Calculations on trigonal Ca3Cu6As3Sb2P [P31m, No. 157] with PBEsol (remark: doubtful: the cell and its end members may not have kept one structure) yield an excess enthalpy over a mechanical mixture of P3m1 CaCu2AsSb and P3m1 CaCu2AsP of 4.48 meV/atom.